Simulation summary

- Ba3Ge2Si2 [C2/m, monoclinic]: r2SCAN unscreened plasma frequency 2.20 eV, square root of the mean-square Fermi velocity 4.20 ×10⁵ m/s, electrical resistivity times electron MFP 45.3 ×10⁻¹⁶ Ω m², minimum plasma energy ħω_p 1.28 eV, highest plasma frequency ω_p in any direction 2.81 eV, ρλ along the most favorable axis 28.9 ×10⁻¹⁶ Ω m²
- SmZnSn [P63/mmc]: r2SCAN unscreened plasma frequency 2.21 eV, square root of the mean-square Fermi velocity 5.19 ×10⁵ m/s, electrical resistivity times electron MFP 54.7 ×10⁻¹⁶ Ω m², minimum plasma energy ħω_p 1.55 eV, highest plasma frequency ω_p in any direction 2.48 eV, ρλ along the most favorable axis 44.7 ×10⁻¹⁶ Ω m²
- AuNb14Ta [P4/mmm, tetragonal]: r2SCAN unscreened plasma frequency 6.14 eV, square root of the mean-square Fermi velocity 5.50 ×10⁵ m/s, electrical resistivity times electron MFP 7.52 ×10⁻¹⁶ Ω m², minimum plasma energy ħω_p 6.11 eV, highest plasma frequency ω_p in any direction 6.20 eV, ρλ along the most favorable axis 7.41 ×10⁻¹⁶ Ω m²
- ZnCuPdSc [F-43m, cubic]: r2SCAN unscreened plasma frequency 6.19 eV, square root of the mean-square Fermi velocity 6.77 ×10⁵ m/s, electrical resistivity times electron MFP 8.92 ×10⁻¹⁶ Ω m²
- Ga4Ni2La3 [C2/m, monoclinic]: r2SCAN unscreened plasma frequency 2.53 eV, square root of the mean-square Fermi velocity 2.86 ×10⁵ m/s, electrical resistivity times electron MFP 24.5 ×10⁻¹⁶ Ω m², minimum plasma energy ħω_p 1.97 eV, highest plasma frequency ω_p in any direction 2.85 eV, ρλ along the most favorable axis 20.7 ×10⁻¹⁶ Ω m²
- VTaGe4 [C2/m, monoclinic]: r2SCAN unscreened plasma frequency 5.03 eV, square root of the mean-square Fermi velocity 6.79 ×10⁵ m/s, electrical resistivity times electron MFP 14.0 ×10⁻¹⁶ Ω m², minimum plasma energy ħω_p 3.99 eV, highest plasma frequency ω_p in any direction 5.49 eV, ρλ along the most favorable axis 12.0 ×10⁻¹⁶ Ω m²
- Pt6Co3La14 [P3m1, trigonal]: r2SCAN unscreened plasma frequency 1.66 eV, square root of the mean-square Fermi velocity 1.75 ×10⁵ m/s, electrical resistivity times electron MFP 33.6 ×10⁻¹⁶ Ω m², minimum plasma energy ħω_p 1.56 eV, highest plasma frequency ω_p in any direction 1.84 eV, ρλ along the most favorable axis 27.6 ×10⁻¹⁶ Ω m²
- In2MgLa2 [C2/m, monoclinic]: r2SCAN unscreened plasma frequency 2.09 eV, square root of the mean-square Fermi velocity 3.06 ×10⁵ m/s, electrical resistivity times electron MFP 38.0 ×10⁻¹⁶ Ω m², minimum plasma energy ħω_p 1.74 eV, highest plasma frequency ω_p in any direction 2.26 eV, ρλ along the most favorable axis 31.4 ×10⁻¹⁶ Ω m²
- Zn6AgCo [P4/mmm, tetragonal]: r2SCAN unscreened plasma frequency 6.52 eV, square root of the mean-square Fermi velocity 10.4 ×10⁵ m/s, electrical resistivity times electron MFP 13.5 ×10⁻¹⁶ Ω m², minimum plasma energy ħω_p 5.92 eV, highest plasma frequency ω_p in any direction 6.81 eV, ρλ along the most favorable axis 12.2 ×10⁻¹⁶ Ω m²
- Sn3Mg5K2 [I4/mmm, tetragonal]: r2SCAN unscreened plasma frequency 1.43 eV, square root of the mean-square Fermi velocity 2.60 ×10⁵ m/s, electrical resistivity times electron MFP 69.6 ×10⁻¹⁶ Ω m², minimum plasma energy ħω_p 0.42 eV, highest plasma frequency ω_p in any direction 1.72 eV, ρλ along the most favorable axis 48.3 ×10⁻¹⁶ Ω m²
- Cu2ZnGaS4 [I-42m]: r2SCAN unscreened plasma frequency 2.71 eV, square root of the mean-square Fermi velocity 2.77 ×10⁵ m/s, electrical resistivity times electron MFP 21.1 ×10⁻¹⁶ Ω m², minimum plasma energy ħω_p 2.48 eV, highest plasma frequency ω_p in any direction 2.83 eV, ρλ along the most favorable axis 19.6 ×10⁻¹⁶ Ω m²
- Y6GeAs2Te3 [C2/m, monoclinic]: r²SCAN+rVV10 unscreened plasma frequency 3.67 eV, square root of the mean-square Fermi velocity 6.58 ×10⁵ m/s, electrical resistivity times electron MFP 24.9 ×10⁻¹⁶ Ω m², minimum plasma energy ħω_p 3.07 eV, highest plasma frequency ω_p in any direction 3.95 eV, ρλ along the most favorable axis 21.8 ×10⁻¹⁶ Ω m²